Computed values

[r2SCAN+rVV10] RhF5 (space group C2/c): rhodium electric field gradient (Vzz) = -19.7 ×10²¹ V/m², electric field gradient asymmetry η at the rhodium nucleus = 0.04